HfZrS2O2 in Cmmm by TPSS (remark: doubtful: it includes the strain energy of another functional's geometry) -> formation energy -2.4 eV/atom
GeBi2Te4 in R3m by rSCAN (remark: doubtful: it includes the strain energy of another functional's geometry) -> formation energy -0.2 eV/atom; vs lab value: GeBi2Te4 (R-3m): formation enthalpy = -114 kJ/mol
ZnCdGeS4 in Imma by DFT (PBE) -> formation energy -0.4 eV/atom
Cu4CaBaO4 in I-4m2 by r2SCAN meta-GGA -> formation energy -1.5 eV/atom